Computed values

[DFT-r2SCAN] hexagonal AsClHg3S4 (P6_3mc): volume = 25 Å³ per atom